{"formula": "Au3Ca2Cd2Pd", "sg": "P3m1, #156", "case": "on the lattice of Ca2PdAu3In2", "xc": "GGA-PBEsol", "compression modulus [GPa]": 77}
{"formula": "CSe2", "sg": "P4_2/mnm, #136", "case": "at 2 GPa", "xc": "HSE06+D3", "calculated bandgap [eV]": 2.45}
{"formula": "La2BiTe", "sg": "Cmme", "xc": "GGA-PBEsol", "elastic Debye temperature θD [K]": 198.9}
{"formula": "Br4CaNa2", "sg": "I4/mmm, #139", "xc": "GW (G₀W₀@r2SCAN)", "calculated bandgap [eV]": 5.76}
{"formula": "BrPoSb", "sg": "P3m1, #156", "xc": "CAM-B3LYP", "calculated direct band gap [eV]": 2.708}
{"formula": "As2GaIn", "sg": "R-3m, #166", "case": "+1.5% biaxial strain in the (11-20) plane, other dimensions held", "experiment": "Ga0.5In0.5As (alloy, F-43m): band gap = 0.72 eV (polycrystal, 300 K, direct, n = 5e16 to 2.5e18 cm-3, photoconductivity)", "xc": "HSE", "calculated bandgap [eV]": 0.00}
{"formula": "AgNi5Se", "sg": "P4/mmm, #123", "case": "on the lattice of Pd5AgSe", "xc": "PBEsol+DMFT", "max. long-lived d moment (PM state) [μB]": 0.721, "max. instantaneous d moment [μB]": 1.040, "mass enhancement m*/m": 5.245}
{"formula": "Ag3Ca4Ge", "sg": "R-3m, #166", "case": "at 3 GPa", "xc": "r²SCAN", "average DOS within approximately ±0.2 eV of the Fermi level [states/eV per atom]": 0.405}
{"formula": "AgCrTeF2", "sg": "P4/mmm", "case": "spins 120° spiral", "xc": "HSE", "maximum spin magnetic moment on a single atom [μB]": 3.338}
{"formula": "Cd2Mg5S4Se3", "sg": "R3m, #160", "xc": "PET-OMat-S (machine-learned potential)", "wavenumber of the lowest-lying optical phonon at the Brillouin zone centre (negative if imaginary) [cm^-1]": 24.18}
{"formula": "CInY2", "sg": "P6_3/mmc, #194", "xc": "SevenNet-l3i5 (machine-learned potential)", "remark": "without LO-TO splitting", "highest optical phonon frequency at Γ [cm^-1]": 383}
{"formula": "C8H7NS2", "sg": "P21", "xc": "HSE06+D3", "calculated density [g/cc]": 1.446, "average distance from each atom to its closest neighbor [angstrom]": 1.173, "lattice parameter a [angstrom]": 3.970, "b lattice parameter [angstrom]": 7.249, "lattice parameter c [angstrom]": 14.54, "β angle of the conventional unit cell [degrees]": 96.08}
{"formula": "Cd2Mg4S3Se3", "sg": "P3m1", "xc": "r²SCAN", "hole eff. mass (directional harmonic avg.) [mₑ]": 0.497, "Hill shear modulus [GPa]": 18.20, "polycrystalline Young's modulus (Hill) [GPa]": 49.17, "elastic stiffness coefficient c11 [GPa]": 80.95, "elastic stiffness coefficient c12 [GPa]": 45.85}
{"formula": "YLuN2", "sg": "P-3m1", "case": "at 4 GPa", "xc": "MACE-MPA-0 (machine-learned potential)", "average volume per atom [Å³ per atom]": 13.8}
{"formula": "S3Sn2Te3Zr", "sg": "P3m1, #156", "case": "+1.6% uniaxial strain along [11-20], other dimensions held", "xc": "rev-vdW-DF2", "average DOS within approximately ±0.2 eV of the Fermi level [states/eV per atom]": 0.321, "energy relative to the unstrained structure [meV/atom]": 1.308, "uniaxial normal stress (compression negative) [GPa]": 1.123}
{"formula": "Al7Cd", "sg": "Fm-3m, #225", "xc": "GAM", "wavenumber of the lowest-lying optical phonon at the Brillouin zone centre (negative if imaginary) [cm^-1]": 98.54}